First-principles data

According to HSE06, a V_O+2F defect near the interface of Al2O3 on GaAs(001) with an As-terminated surface (1.8 Å into the amorphous Al2O3 from interface 1, the upper As-terminated (001) face of GaAs against Al2O3) (remark: one site in one model; not checked against measurements) has a binding energy (positive if bound) relative to 2 separate atoms of interstitial F 5.4 Å into the amorphous Al2O3 (Fermi level at the VBM of GaAs) of 3.08 eV, a binding energy (positive if bound) relative to 2 separate atoms of interstitial F 5.4 Å into the amorphous Al2O3 (Fermi level at mid-gap of GaAs) of 1.83 eV and a binding energy (positive if bound) relative to 2 separate atoms of interstitial F 5.4 Å into the amorphous Al2O3 (Fermi level at the CBM of GaAs) of 0.58 eV.